Simulation summary

1. product adduct in the gas-phase ligand-exchange reaction of Al(C2H5)F2 with Zn(C2H5)2 to give Al(C2H5)2F and Zn(C2H5)F, in the singlet electronic state: ωB97M-V//ωB97X-D3(BJ) (remark: not checked against measurements) enthalpy at 298 K relative to the separated reactants -96.8 kJ/mol
2. Ge-doped BP (F-43m, 6.7×10²⁰ cm⁻³, 1.56% of B sites substituted), neutral dopants arranged periodically, fixed undoped r2SCAN cell, without spin-orbit interaction: r2SCAN meta-GGA (remark: the same calculation in HSE06 missed its lab check) optical effective mass (undoped host with as many electrons in rigid bands) 0.376 m_e, unscreened plasma energy (undoped host with as many electrons in rigid bands) 1.57 eV
3. amorphous oxide of Ga and Zn in the atomic ratio 2:1, O atom (bonded to 2 Ga and 2 Zn; 3.76 Å from the defect) at an O vacancy (charge +2; the missing O was bonded to 3 Ga; nearest metals Ga at 1.7 Å, Ga at 1.9 Å, Ga at 2.5 Å, Ga at 3.3 Å and Zn at 3.3 Å): r2SCAN meta-GGA (remark: not checked against measurements; a learned potential made the glass; includes a lasting rearrangement of the glass; without the cell's charged background, about 0.2 eV higher per unit of positive charge; with the core hole its sign may differ) initial-state O 1s binding-energy shift (relative to its element's mean in the defect-free film) 0.33 eV, initial-state O 1s binding-energy shift (relative to the same atom without the defect) 0.05 eV
4. a W vacancy near the interface of amorphous HfO2 on monolayer WS2, 3.1 Å into the monolayer WS2 from interface 2, at a site bonded to 6 S: TASK (remark: one site in one model; includes a wider rearrangement of the stack; not converged with the cell's size; the same calculation in HSE06 missed its lab check) transition level above valence band of monolayer WS2 (+3/+2) 0.12 eV
5. amorphous In-Ga oxide (In:Ga = 1:2), O atom (bonded to 3 In at 2.04 to 2.30 Å), defect-free, quenched sample 6: r2SCAN with semicore states (remark: such values missed their lab check; a learned potential made the glass) quadrupole coupling C_Q of ¹⁷O 5.78 MHz
6. clean InAs(110) surface, reaction In(CH3)3(g) → In(CH3)2* + CH3* (dissociative adsorption; In(CH3)2 goes to the As atom and CH3 to the In atom) at two bonded surface atoms (bare In and bare As), A = 1.57 nm² per surface cell: rev-vdW-DF2//r2SCAN+rVV10 (remark: not checked against measurements) adsorption energy before reaction (negative if bound) -0.96 eV, reaction energy (from the separated reactants to the product) -1.21 eV
7. initially bare 4H-SiC(11-20), after adsorbing 29.8 F per nm², reaction 1/2 F2(g) → F(surface), 1.07 nm² cell: r2SCAN+rVV10 (remark: this method missed its lab check on metals; a rebuilt layer, which a real surface needn't reach) mean reaction energy (from zero up to this coverage) -4.05 eV, mean reaction energy (from 22.4 per nm² up to this coverage) -3.55 eV
8. trigonal Ni2Al3 (No. 164), helium trapped by the aluminum vacancy, lowest-energy Al site, He coordinated by 5 Ni and 3 Al: r2SCAN meta-GGA (remark: not checked against measurements; a lower form may have been missed; includes the vacancy's move to another kind of site) binding energy of interstitial He to the vacancy (positive if they attract, without zero-point energy) 0.13 eV, binding energy of interstitial He to the vacancy (positive if they attract, with zero-point energy) 0.16 eV
9. clean (100) surface of MgO, C atom (bonded to O and 2 C) of intact adsorbed hexafluoroacetylacetone (enol), adsorption density 0.71 nm⁻²: PBEsol ΔSCF on r2SCAN+rVV10 geometries (remark: its lab check passed, but had no case like this; at best metastable, as a reacted form is lower; a bond of the surface opens; less sure, as electrons probably drifted into a level that the hole pulls down) core-level C 1s binding energy (from the vacuum level of the adsorbate-free surface, calibrated to one measured line) 291.23 eV
10. Ge(111), with one H on each top Ge atom, etch step (*Ge)GeF3 + HCl(g) → *GeH + GeClF3(g) (HCl breaking the last Ge-Ge back bond; once the site has reacted with 2 HF), 1.25 nm² cell: HSE06-D3(BJ)//r2SCAN+rVV10 with a ωB97M-V cluster correction (remark: r2SCAN+rVV10 missed its lab check on barriers; its electronic state is in doubt) activation barrier (from the adsorbed state) 2.77 eV, transition-state energy (relative to the separated reactants) 2.46 eV
11. OH⁻-induced rupture of the Ge–Ge bond in the model germanium cluster GeH(GeH3)(OH)-GeH3 in water with N(CH3)4⁺ present, explicit solvation by 3 extra waters, 1 molar etchant in preassociated form, associative channel: ωB97M-V/SMD//B3LYP-D4 (remark: this method missed its lab check; the vibrations don't confirm a saddle) Gibbs energy of the second transition state relative to the separated reactants (Ge-Ge breaks, 25 °C) 56.4 kJ/mol
12. a-InGaZnO (In:Ga:Zn = 3:2:1), Zn atom (neighbours O at 1.95, 1.96 and 1.97 Å; H at 1.85 Å; nearest metal Zn at 3.09 Å; 1.85 Å from the defect) at an O vacancy holding one H (charge +1; as H on metal; the missing O was bonded to 1 In, 1 Ga and 2 Zn; nearest metals In at 2.0 Å, Zn at 2.1 Å, Zn at 2.3 Å, Ga at 2.5 Å and In at 3.6 Å): r2SCAN meta-GGA (remark: not checked against measurements; a learned potential made the glass; includes a lasting rearrangement of the glass; without the cell's charged background, about 0.2 eV higher per unit of positive charge; with the core hole its sign may differ) initial-state Zn 1s binding-energy shift (relative to its element's mean in the defect-free film) 0.68 eV, initial-state Zn 1s binding-energy shift (relative to the same atom without the defect) 0.56 eV
13. zincblende GaAs (No. 216), Si dopant on a Ga site paired with an O dopant on an As site, charge -1, spin 1/2, about Cs symmetry, nucleus: Si with 1 O at 1.60 Å and 3 As at 2.37 to 2.50 Å, part of the defect, 3.8 Å from the atom with the most spin: PBEsol on HSE06 geometries (remark: this charge is never the stable one; not a gapped ground state in this method) net spin on the atom (in its Voronoi cell) 0.003 electrons
14. the reactant complex of the gas-phase oxidative addition Ir(Me-amd)(CO) + H2O → IrH(Me-amd)(OH)(CO), singlet; Me-amd: N,N'-dimethylacetamidinate: PW6B95-D3(BJ)//ωB97X-D3(BJ) (remark: not checked against measurements) enthalpy at 298 K relative to the separated reactants -96.1 kJ/mol
15. H/Si(110) (H-capped everywhere but the reacting site), band of the Si-H stretch of SiH bonded to three Si (2 modes per cell) beside the reacting site before the step Ga(CH3)3(g) → Ga(CH3)2* + CH3* (at two bonded surface atoms (bare Si and bare Si)), in-plane cell area of 1.3 nm²: r2SCAN+rVV10 mean length of the stretching bonds 1.493 Å, Cartesian force constant between the bond's two atoms (along the bond) 16.0 eV/Å²
16. 5-coordinated surface site of ScF3 (100), reaction Sc(CF3COO)2* + F* → Sc vacancy + ScF(CF3COO)2(g) at a top Sc atom (originally bonded to 5 F), surface area of 1.62 nm² per cell: r2SCAN+rVV10 (remark: not checked against measurements; a state may be metastable; includes a rearrangement of the surface; the vacancy's form may be peculiar to r2SCAN+rVV10) desorption energy of the etch product 5.89 eV